## Ge3Si3N8 [Pm], neutral Ge vacancy (site 1 of 3), 28-atom cell, from the pure elements
optB88-vdW results
remark: doubtful: it includes the strain energy of another functional's geometry
formation energy: 8.55 eV

## HfTi₂TaSi₈ [Pm, no. 6], neutral vacant Si site (Va_Si) (site 2 of 8), 24-atom cell, chemical potentials of the pure elements
SevenNet-l3i5 (machine-learned potential) results
formation energy: 1.06 eV

## Ga₂AlN₃ [Cmc2₁, no. 36], neutral vacant N site (Va_N) (site 2 of 3), 24-atom cell, chemical potentials of the pure elements
r2SCAN+rVV10 results
remark: doubtful: it includes the strain energy of another functional's geometry
formation energy: 4.72 eV

## Sn₂Ge₇Si [Cm, no. 8], neutral Li at an interstitial site (Liᵢ), 30-atom cell, chemical potentials of the pure elements
PBE results
remark: doubtful
formation energy: -0.14 eV

## RuO₂ [P4₂/mnm, no. 136], neutral O self-interstitial (Oᵢ), 24-site supercell, μ_Ru at the Ru-rich limit
PBE results
remark: doubtful: it includes the strain energy of another functional's geometry
formation energy: 4.97 eV

## BiSb₃Te₆, neutral Sb-on-Te antisite defect (Sb_Te) (site 5 of 6) in a sheet, 20-atom cell, chemical potentials of the pure elements
PET-OMat-S (machine-learned potential) results
formation energy: 0.88 eV

## Ba₃ZrSn₂O₉ [P-3m1, no. 164], neutral vacant Sn site (Va_Sn), 45-atom cell, chemical potentials of the pure elements
PET-OMat-S+D3(BJ) (machine-learned potential) results
formation energy: 10.90 eV

## Hg₂SSe [P3m1, no. 156], neutral vacant Hg site (Va_Hg) (next to 1 S and 3 Se), 36-atom cell, chemical potentials of the pure elements
PBE results
formation energy: 2.01 eV

## SnPtSe₄ [P-3m1, no. 164], neutral Sn self-interstitial (Snᵢ), 24-atom cell, chemical potentials of the pure elements
PBE+D3(BJ) results
formation energy: 1.13 eV

## PtHg₂GaPb₂ [R-3m, no. 166], neutral vacant Pb site (Va_Pb), 24-atom cell, chemical potentials of the pure elements
PBE results
formation energy: 0.93 eV

## Sc₂InAlO₆ [R3, no. 146], neutral vacant In site (Va_In), 40-atom cell, chemical potentials of the pure elements
SevenNet-0 (machine-learned potential) results
formation energy: 7.15 eV

## In₂AlP₃ [P-3m1, no. 164], neutral In-on-P antisite defect (In_P) (next to 6 In), 24-atom cell, chemical potentials of the pure elements
vdW-DF-cx results
remark: doubtful: it includes the strain energy of another functional's geometry
formation energy: 0.73 eV

## Hf₂ZrSe₆ [R-3, no. 148], neutral Zr self-interstitial (Zrᵢ), 36-atom cell, chemical potentials of the pure elements
optB86b-vdW results
remark: doubtful: it includes the strain energy of another functional's geometry
formation energy: -1.29 eV

## Ge [P-3m1, no. 164], neutral lattice vacancy (Va_Ge), referenced to the elemental phases, 36 atoms per supercell, biaxial ε∥ = +1.5% in (0001)
SevenNet-0 (machine-learned potential) results
formation energy: 1.08 eV
measured: Ge (diamond cubic, Fd-3m): vacancy formation energy = 2 eV (approximate, charged vacancies, quenching)

## HfMoN₂ [P3, no. 143], neutral vacant Mo site (Va_Mo) (3-fold site), 36-atom cell, chemical potentials of the pure elements
vdW-DF results
remark: doubtful: it includes the strain energy of another functional's geometry
formation energy: 3.32 eV

## WMoAl10 [P312], neutral Al vacancy (site 3 of 5), 36-atom cell, from the pure elements
PET-MAD-S 1.6 (machine-learned potential) results
formation energy: 1.75 eV

## CsGeBr₂I [Pm, no. 6], neutral vacant I site (Va_I), 30-atom cell, chemical potentials of the pure elements
PBE results
remark: doubtful: it includes the strain energy of another functional's geometry
formation energy: 2.01 eV

## WSSe [P-6m2, no. 187], neutral S-on-W antisite defect (S_W) (next to 6 S), 24-atom cell, chemical potentials of the pure elements
PET-OMat-S (machine-learned potential) results
remark: doubtful: it includes the strain energy of another functional's geometry
formation energy: 5.49 eV

## InGaSSe [P3m1, no. 156], neutral vacant Se site (Va_Se) (next to 3 Ga), 32-atom cell, chemical potentials of the pure elements
PBE+D3(BJ) results
remark: doubtful
formation energy: 2.94 eV

## KLaHf₂O₆ [I-42m, no. 121], neutral vacant O site (Va_O) (4-fold site), 40-atom cell, chemical potentials of the pure elements
r2SCAN results
formation energy: 6.88 eV

## InGaAlAs3 [P3m1], neutral As-on-In antisite, 24-atom cell, from the pure elements
PBE results
remark: doubtful: it includes the strain energy of another functional's geometry
formation energy: 1.39 eV

## B20 AuBe, neutral vacant Au site (Va_Au), 32-site supercell, μ_Be at the Be-rich limit
r2SCAN results
remark: doubtful
formation energy: 1.12 eV

## AlB2-type HfB2 [P6/mmm], neutral Hf vacancy, 24-atom cell, Hf-rich
PET-OMat-S (machine-learned potential) results
formation energy: 5.03 eV

## SnGe₁₃Si₂ [P3m1, no. 156], neutral vacant Sn site (Va_Sn), 64-atom cell, chemical potentials of the pure elements
SevenNet-0 (machine-learned potential) results
formation energy: 0.70 eV